Simulation summary

At the r²SCAN+rVV10 level, a surface O atom (bonded to H and Ga, and to Ru of the adsorbate; donating an H bond to O; 0.4 Å below the adsorbate-free surface's top heavy atom) beside intact adsorbed RuO4 on amorphous InGaZnO4 with 6.9 OH per nm² (coverage 0.86 per nm²) (remark: one small patch, and a learned potential made the glass; the surface is metastable, as it has a lower form) shows a bond length O-H of 0.97 Å, a bond length O-Ga of 1.83 Å, a bond length O-Ru (to the adsorbate) of 2.38 Å and a hydrogen-bond length from H to its acceptor (donated to O) of 1.97 Å.